* Sb2Se2Te [R-3m]: rVV10 (remark: doubtful: the gap is so narrow that the bands may be crossed or inverted) calculated smallest direct gap 0.139 eV
* rutile TiO2 [P42/mnm], -2% uniaxial strain along [100]: GW (G₀W₀@PBEsol) calculated smallest direct gap 3.404 eV; vs measured: unstrained TiO2 (rutile, P42/mnm): smallest direct gap = 3.2 eV